SnO2 [R32] by PBE+D3(BJ) → calculated smallest direct gap 2.085 eV; vs measured: SnO2 (P42/mnm): band gap = 3.5 eV (n-type electrode)
Zn3CSe [R32] by HSE06@PBE → calculated smallest direct gap 1.823 eV
tin monocarbide [P6_3mc], +3% biaxial strain in (0001), no Poisson relaxation by PBEsol → calculated smallest direct gap 0.507 eV
MgHg2S2Se [P3m1] by HSEsol → calculated smallest direct gap 0.679 eV